Calculated properties

r2SCAN meta-GGA run on MoCoCaSrO6 (P4/n) (remark: doubtful: two programs disagree under PBEsol) finished: degree of spin polarisation around E_F = -96.64 %
r2SCAN meta-GGA run on Ti3HfN2 (P4mm), uniaxial strain ∥ [001]: +2.25% finished: average Poisson strain = -0.559 %